Al2PAs in R3m by MS2 => E_f -0.67 eV atom⁻¹
RhCuAl4 in P4/mmm by PET-OMAD-S (machine-learned potential) => lowest zone-centre optic mode frequency (negative when imaginary) 101.3 cm^-1
ScInN2 in P3m1 by HSEsol => calculated direct gap E_g,dir 2.429 eV
alpha-Sn2P2O7 in P21/c, -0.5% biaxial strain in the (001) plane by LDA => calculated direct gap E_g,dir 3.198 eV
Ni4Cu5Sn3 in P3m1 by PBEsol => cell parameter a 4.207 angstrom, lattice parameter c 10.32 angstrom, mass density 9.541 g/cm³, mean NN distance 2.541 angstrom
Sn3CGe2 in Cm by vdW-DF-cx => volume 24.9 A^3/atom
Rb4TiPtBr12 in P-3m1, -1.6% (0001) biaxial strain by PBEsol => volume 31.2 A^3/atom
Ga5AlP6 in Pm by HSE06@PBE => calculated energy gap 2.34 eV
LiNiSeTe in R3m, external pressure of 12 GPa by PBEsol => calculated energy gap 0.00 eV
CdZnPt2F12 in P-1 by SevenNet-0+D3(BJ) (machine-learned potential) => E_f -1.63 eV atom⁻¹
Sr2BiTaO6 in Pmm2 by PBE => calculated direct gap E_g,dir 2.132 eV
PbLa2Cu2O6 in I4/mmm by PBE+D3 => E_f -1.97 eV atom⁻¹
HfSnS4 in P3m1 by r2SCAN+D3(BJ) => volume 22.7 A^3/atom
CdTe, -0.75% (001) biaxial strain by PBEsol => strain-induced change in total energy 0.498 meV atom⁻¹, mean biaxial stress (tension positive) -0.321 GPa
CuFeCl4, sheet, +1% biaxial strain in its plane by PBE => density of electronic states g(E) within roughly 0.2 eV on either side of the Fermi level 0.580 states/eV per atom, spin polarization near the Fermi level -97.43 %, maximum site-projected spin moment 3.807 Bohr magnetons, strain-induced change in total energy 0.962 meV atom⁻¹, mean in-plane stress (σ_xx + σ_yy)/2 (negative in compression) 0.392 N/m
cubic PbTiO3, fixed BaTiO3 cell by PBE => calculated direct gap E_g,dir 1.694 eV